First-principles data

Q: What does transition-state theory on ωB97M-V//r2SCAN+rVV10 give for the reaction Mo(cht)(CO)3 → Mo(cht)(CO)2* + CO (Mo(cht)(CO)3 = tricarbonyl(cycloheptatriene)molybdenum) at a full inhibitor layer of (dimethylamino)trimethylsilane (bound by SiMe3(NMe2) + H* → SiC3H9* + C2H7N; 2.8 per nm²), less one molecule per cell, on amorphous SiO2 surface bearing 4.1 OH groups per nm² (1.45 nm² cell, gas at 10 Pa) (remark: not checked against measurements; from a constrained structure, not a true saddle; one patch of a glass that a learned potential made; the slab has a lower form; with estimated vibrations)?
A: The base-10 logarithm of the per-site net rate in s⁻¹ at 150 °C, assuming no competing reactions is -14.2, the base-10 logarithm of the per-site net rate in s⁻¹ at 250 °C, assuming no competing reactions is -11.7 and the base-10 logarithm of the per-site net rate in s⁻¹ at 350 °C, assuming no competing reactions is -10.0.

Q: What does r2SCAN give for an O atom (bonded to 1 In, 1 Ga and 1 Zn; 3.74 Å from the defect) at an O vacancy holding one H (charge -1; as H on metal; the missing O was bonded to 1 In and 2 Ga; nearest metals Ga at 1.6 Å, Ga at 1.8 Å, In at 2.3 Å, Zn at 3.2 Å and Zn at 3.2 Å) in amorphous InGaZnO4 of low density (4.75 g/cm³) (remark: not checked against measurements; a learned potential made the glass; metals trap two of the electrons, and in HSE06 such forms are almost never as stable as charge +1; without the cell's charged background, about 0.2 eV higher per unit of positive charge; with the core hole its sign may differ)?
A: The O 1s binding energy shift in the initial-state approximation, relative to the O mean in the pristine film is -0.33 eV and the O 1s binding energy shift in the initial-state approximation, relative to the same atom without the defect is -0.33 eV.

Task: estimate the transition-state theory on r2SCAN+rVV10 result for the reaction aniline → C6H6N* + H* (by C-H scission) on bare Ta(110) slab (1.23 nm² cell, gas at 10 Pa) (remark: this method missed its lab check on sticking probabilities).
Answer: base-10 logarithm of the per-site net rate in s⁻¹ at 150 °C, assuming no competing reactions 4.4, base-10 logarithm of the per-site net rate in s⁻¹ at 250 °C, assuming no competing reactions 4.4, base-10 logarithm of the per-site net rate in s⁻¹ at 350 °C, assuming no competing reactions 4.3 and base-10 logarithm of the per-site net rate in s⁻¹ at 450 °C, assuming no competing reactions 4.3

Q: What does r2SCAN give for the Σ21 (111) twist grain boundary in rock-salt MgO (remark: not checked against measurements)?
A: The work of separation W_sep to relaxed, clean crystal surfaces is 10.04 J/m^2 and the work of separation of the perfect crystal along the grain boundary planes is 11.49 J/m^2.

Task: estimate the ωB97M-V/SMD//B3LYP-D4 result for the HF + Si(OH)3(SiH3) reaction yielding SiF(OH)3 + SiH4 in water (undissociated molecules at 1 mol/L in pure water, no explicit solvent) (remark: checked against only a few measurements; the continuum hydrates HF too weakly).
Answer: change in Gibbs energy on reaction at 25 °C -163.8 kJ/mol and electronic energy difference ΔEel (products minus reactants) -155.5 kJ/mol

Task: estimate the r2SCAN result for W_Ta in a-Ni50Ta50 (mean over sites) (remark: this method missed its lab check; a learned potential made the glass; only 2 sites gave a value; sites were chosen for an easy hop of the host's atom).
Answer: vacancy-mechanism activation energy referenced to Ta self-diffusion, ΔEm − Eb with Eb positive for attraction 0.76 eV

Task: estimate the RPBE//rev-vdW-DF2 result for cyclic surface species [C(C(CH2)(CH3))CHCHC(CH3)CHCH] on Ru(10-15) (remark: the same calculation in rev-vdW-DF2 missed its lab check on binding energies).
Answer: G_ads (harmonic), 10 Pa, 200 °C -0.18 eV, G_ads (harmonic), 10 Pa, 300 °C 0.14 eV and G_ads (harmonic), 10 Pa, 400 °C 0.45 eV

Q: What does r2SCAN+rVV10 give for wurtzite GaN with Sc on 16.7% of the cation sites, with the dopants confined to every second basal plane (stress-free, Ga40Sc8N48 cell, uniform polarization reversal through the layered hexagonal structure) (remark: this method missed its lab check; real films switch at far lower fields)?
A: The intrinsic coercive field from the maximum slope of the switching path, forward is 33.5 MV/cm and the intrinsic coercive field for backward switching, from the steepest slope of the energy path is 33.5 MV/cm.

Task: estimate the rev-vdW-DF2 result for H2 on the Si-terminated (111) surface of CoSi2.
Answer: change in zero-point energy upon adsorption 0.03 eV, net atoms-in-molecules (AIM) charge of the adsorbate -0.01 e, ΔWF on adsorption, 1.12 nm² per adsorbate -0.01 eV and highest unscaled harmonic adsorbate frequency ω_max 4272 1/cm

Q: What does r2SCAN+rVV10 give for the (011) surface of monoclinic (P21/c) ZrO2 (bare, lowest termination found) (remark: not checked against measurements)?
A: The surface energy is 1.80 J/m².

Q: What does HSE06 on r2SCAN geometries give for an O atom (bonded to 2 In and 1 Ga; 3.38 Å from the defect) at an O vacancy holding one H (charge +1; as H on metal; the missing O was bonded to 2 In and 2 Zn; nearest metals Zn at 1.9 Å, In at 2.1 Å, In at 2.5 Å, Zn at 3.0 Å and Ga at 3.4 Å) in amorphous oxide with a metal composition of In:Ga:Zn = 1:1:2 (remark: such values missed their lab check; a learned potential made the glass)?
A: The C_Q(¹⁷O) is 3.78 MHz.

Task: estimate the HSE06 result for a complex of Zn on a lattice site and a monovacancy in diamond cubic elemental silicon (Fd-3m, No. 227) (charge -1, spin 1/2, about Cs symmetry, nucleus: Si with 4 Si at 2.35 to 2.36 Å, 8.74 Å from the atom with the most spin, mean of 2 alike) (remark: the isotropic part lacks core polarization).
Answer: smallest-magnitude principal value of the ²⁹Si hyperfine tensor -8.76 MHz, ²⁹Si A-tensor principal component of second-largest magnitude -9.05 MHz and largest-magnitude principal component of A(²⁹Si) -16.9 MHz

Q: What does r2SCAN give for Zn on Ge's site in alpha-quartz GeO2 (P3121) (remark: this charge state isn't settled)?
A: The nearest-neighbor Zn-O distance (charge state 0) is 1.85 Å and the distance of the Zn atom from the lattice site, charge 0 is 0.11 Å.

Q: What does PBEsol on HSE06 geometries give for a Hf atom occupying an Al lattice site in α-aluminum(III) oxide (R-3c, No. 167) (charge 0, spin 1/2, about C3 symmetry, nucleus: Al with 6 O at 1.82 to 1.99 Å, 2.91 Å from the atom with the most spin, mean of 3 alike) (remark: the sign means little, as η is near 1)?
A: The ²⁷Al quadrupolar coupling constant is -2.43 MHz.

Task: estimate the LC-ωPBE-D3(BJ)/SMD//B3LYP-D4 with no outer waters and a literature proton hydration energy result for the aqueous half-reaction [Cu(CO3)(H2O)4] + e⁻ ⇌ [Cu(CO3)(H2O)2]⁻ + 2 H2O (ligand, in any protonation state: carbonate) (remark: the same calculation in ωB97M-V/SMD missed its lab check; the method's mean absolute error on like measurements is 0.44 V).
Answer: standard reduction potential vs. SHE 0.19 V

Q: What does r2SCAN ΔSCF on r2SCAN+rVV10 geometries give for a C atom (bonded to H, O and C) of intact adsorbed MeCHO on Cu(111) (clean surface) (coverage 1.14 per nm²) (remark: not checked against measurements)?
A: The core-level C 1s binding-energy shift (relative to C bonded to H, O and C in gaseous MeCHO, after adding the adsorbate-free surface's work function) is -3.34 eV, the initial-state part of the C 1s shift (relative to C bonded to H, O and C in gaseous MeCHO, after adding the adsorbate-free surface's work function) is 1.66 eV and the final-state (screening) part of the C 1s shift (relative to C bonded to H, O and C in gaseous MeCHO, after adding the adsorbate-free surface's work function) is -5.00 eV.

Q: What does HSE06 give for a Co interstitial in monoclinic hafnium(IV) oxide (P21/c, No. 14) (net spin 1 μB at charge +2 and 2 μB at charge +1) (remark: a lower electronic state was found; the host also self-traps holes; such values missed their lab check)?
A: The emission FWHM at 0 K for hole capture in charge state +1 is 0.60 eV.

Task: estimate the RPBE ΔSCF on r2SCAN+rVV10 geometries result for a C atom (in C5H13O2Si; bonded to 3 H and C) of reacted Si(nPr)(OMe)3 (split into C5H13O2Si (on Mo) and CH3O (on Mo)) on bare Mo(110) (coverage 0.65 per nm²) (remark: not checked against measurements; other products may be lower).
Answer: core-level C 1s binding-energy shift (relative to C bonded to 3 H and C in gaseous Si(nPr)(OMe)3, after adding the adsorbate-free surface's work function) -1.03 eV

Task: estimate the r2SCAN-D4//ωB97X-D3(BJ) result for the entrance-channel complex of the gas-phase WCl5 + c-(OSiH2OSiH2) → W(OSiH2OSiH2Cl)Cl4 reaction (doublet; second reactant: a molecular model of a siloxane ring of two Si; surface modeled: silica) (remark: not checked against measurements; strong spin-orbit coupling is left out).
Answer: enthalpy relative to the separated reactants at 298 K -91.2 kJ/mol

Q: What does HSE06-D3(BJ)//r2SCAN+rVV10 give for the reaction O-H* + ZrCl4 → O-ZrCl3* + HCl (first ligand exchange) on hydroxylated wurtzite ZnO(10-10), with 3.0 terminal OH, 3.0 bridging OH and 3.0 H2O per nm² (1.34 nm² cell) (remark: not checked against measurements; other bonds change too)?
A: The ΔE_ads before reaction (negative if bound) is -2.35 eV, the E_rxn (separated products vs. separated reactants) is -1.12 eV, the ΔE_rxn from the separated reactants to the adsorbed products, prior to desorption is -1.12 eV and the E_des of the gaseous product is 0.01 eV.

Task: estimate the r2SCAN + T-matrix and Boltzmann transport result for Ni on Al's site in wurtzite AlN (P63mc) (neutral, 3 unpaired electrons, averaged over directions) (remark: this method missed its lab check; leaves out scattering by the defect's spin or reorientation).
Answer: threshold defect concentration (10% decrease in lattice thermal conductivity κ_lat, 300 K) 7.1e+18 per cm³ and threshold defect concentration (50% decrease in lattice thermal conductivity κ_lat, 300 K) 1.2e+20 per cm³

Task: estimate the rev-vdW-DF2 result for the reaction Rh(Me-amd)(CO)2(g) + 6 N2O(g) → Rh(s) + 4 CO2(g) + 2 HCN(g) + 7/2 H2(g) + 6 N2(g) (Me-amd: N,N'-dimethylacetamidinate) (remark: this method missed its lab check, putting depositions too far uphill).
Answer: E_elec(products) − E_elec(reactants) -11.02 eV, reaction Gibbs energy at 200 °C with all gaseous species at partial pressures of 1 bar -17.52 eV, reaction Gibbs energy at 300 °C with all gaseous species at partial pressures of 1 bar -18.65 eV and reaction Gibbs energy at 400 °C with all gaseous species at partial pressures of 1 bar -19.79 eV

Q: What does r2SCAN+rVV10 give for HfCl4 adsorbed on a full inhibitor layer of trimethoxy(phenyl)silane (bound by SiPh(OMe)3 → SiC9H13O3* + ½ H2; 1.3 per nm²) on bare W(110) slab (1.48 nm² cell) (remark: the inhibitors move aside, over an unknown barrier)?
A: The d_min(Cl_molecule–W_surface) is 2.53 Å, the d_min(Hf_molecule–W_surface) is 2.87 Å, the height of the precursor Hf atom above the topmost heavy atom of the undisturbed layer is -2.6 Å and the net Bader charge on the adsorbed molecule is -0.78 e.

Q: What does HSE06 give for a complex of the O vacancy and the O vacancy in hexagonal lanthanum sesquioxide (P-3m1, No. 164) (charge -2, spin 1, on the O site with 6 La at a mean 2.73 Å and the O site with 4 La at a mean 2.39 Å, about Cs symmetry, nucleus: La with 6 O at 2.41 to 3.05 Å, with the most spin) (remark: hardly checked against measurements for such a metal; the orbital term is left out, and may be large; the isotropic part lacks core polarization)?
A: The ¹³⁹La Fermi contact hyperfine coupling is 165 MHz and the anisotropic ¹³⁹La hyperfine coupling constant b (A∥ = a + 2b) is 7.48 MHz.